{"compound": "baddeleyite-type HfO2", "system": "Mo atom occupying a Hf lattice site (MoHf)", "method": "DD-RSH-CAM", "remark": "less sure for a partly filled d or f shell; a charge may not be stable", "(−1/−4) transition level above the valence band [eV]": 6.56, "(−1/−4) transition level below the conduction band [eV]": 0.22}